With r2SCAN (VASP, on a learned potential's structure, spin orbit: False), we obtain for the Mg diffusion hop via O-Sn-O, with Sn on the Si⁴⁺ site, in SiO₂/Si(110) interface model A (around site 20, ∠Si-O-Si = 139° and 135°) an E_form vs. the atom in crystalline Si of -5.71 eV.

Calculations on As diffusion via the Si³⁺-NH-Si³⁺ path, with NH on the O site, at the Si(110)/SiO₂ interface (model G, across site 4, ∠Si-O-Si = 125°) with HSE06 yield an E_form vs. the atom in crystalline Si of 5.10 eV.

Calculations on O hopping along Si²⁺-O-Si⁴⁺ at a Si(111)/SiO2 interface, model E (across 10: Si-O-Si 126°) with HSE06 yield an E_form vs. the atom in crystalline Si of 4.20 eV.

With HSE06 (VASP, on a learned potential's structure, mesh: 2), we obtain for the interfacial O-Si⁴⁺-O hop of Ge in Si(110)/SiO₂ (model D, site 16, θ(Si-O-Si) = 129°, 152°) an E_form vs. the atom in crystalline Si of 3.68 eV.

Calculations on N hopping along Si³⁺-O-Si³⁺ at a thick Si(001)/SiO2 interface, model B (across 26: Si-O-Si 146°) with HSE06 yield an E_form vs. the atom in crystalline Si of 2.94 eV, a net energy change on hopping of -0.110 eV and a migration barrier of 0 eV.

Calculations on As migration along the O–Si⁴⁺–O path in a-SiO₂ (model A, around site 53, Si–O–Si angles 132° and 145°) with HSE06 yield an E_form vs. the atom in crystalline Si of 2.29 eV.

Calculations on diffusion of antimony via Si⁰–Si²⁺–O in Si(001)/SiO₂ interface model B (entry 62, d(Si–Si) = 2.35 Å, ∠Si–O–Si = 160°) with HSE06 (CP2K, on relaxed structures) yield an E_form vs. the atom in crystalline Si of 3.06 eV.

Calculations on C hopping along Si⁰-Si³⁺-O at a Si(110)/SiO2 interface, model H (entry 17: Si-Si 2.34 Å, Si-O-Si 129°) with HSE06 (CP2K, on relaxed structures, auxiliary basis: admm-tz2p) yield an E_form vs. the atom in crystalline Si of 1.94 eV.

Calculations on Si diffusion via the O–Si⁴⁺–O path at the +0.7%-strained SiO₂/Si(001) interface (model A, hop around site 19, ∠Si–O–Si = 144° and 155°) with HSE06 yield an E_form vs. the atom in crystalline Si of 2.84 eV, a net energy change on hopping of 1.18 eV and a migration barrier of 1.96 eV.

Calculations on the S diffusion step along O-Si⁴⁺-O (site 128, θ(Si-O-Si) = 166°, 131°) in an amorphous SiO₂ network with a VO defect with HSE06 yield an E_form vs. the atom in crystalline Si of 0.08 eV, a net energy change on hopping of -0.270 eV and a migration barrier of 2.11 eV.

Calculations on Si migration along the O–Ir–O path (Ir replacing Si⁴⁺) at the Si(110)/SiO₂ interface (model D, around site 29, Si–O–Si angles of 158° and 144°) with HSE06 yield an E_form vs. the atom in crystalline Si of -0.55 eV and a net energy change on hopping of -0.930 eV.

Calculations on Be migration along the O–Si⁴⁺–O path in a-SiO₂ (model A, around site 80, Si–O–Si angles 138° and 171°) with r2SCAN (VASP, relaxed, arrangements: 3) yield an E_form vs. the atom in crystalline Si of 0.19 eV.